First-principles data

According to r²SCAN+rVV10, a 180° domain wall on the (110) plane of Pca2_1 ZrO2 (with the tetragonal pattern kept and the polar layers shifted by half a cell) (remark: not checked against measurements) has a calculated bandgap (of a single domain, on the supercell's k-mesh) of 4.44 eV, a calculated bandgap (with the walls, on the supercell's k-mesh) of 4.44 eV, a ΔE_v (relative to single domain) of 0.03 eV and a change in conduction band minimum from the single-domain value of 0.02 eV.

According to harmonic transition-state theory on rev-vdW-DF2, Al(iPr-amd)(CH3)2* → Al(CH3)2* + iPr-amd* on Al/Co-terminated CoAl(110) (iPr-amd: N,N'-diisopropylacetamidinate) (remark: this method missed its lab check on barriers) has a log10 of the forward rate constant in s⁻¹ at 200 °C of 12.4, a log10 of the forward rate constant in s⁻¹ at 300 °C of 12.5, a log10 of the forward rate constant in s⁻¹ at 400 °C of 12.7, a base-10 logarithm of the per-site reverse rate constant in s⁻¹ at 300 °C and unit coverages of 8.7 and a log10 of the reaction probability per gas-surface collision at 300 °C of 0.0.